Calculated properties

Within r²SCAN, LaHfB4 (P6/mmm) is found to have an optical reflectivity R at 450 nm of 48 %, an optical reflectivity R at 550 nm of 51 %, an optical reflectivity R at 633 nm of 48 % and an optical reflectivity R at 650 nm of 47 %.
Al2HfNb (P4/mmm) was studied in r²SCAN, where its optical reflectivity R at 450 nm equals 46 %, its optical reflectivity R at 550 nm equals 46 %, its optical reflectivity R at 633 nm equals 56 % and its optical reflectivity R at 650 nm equals 58 %.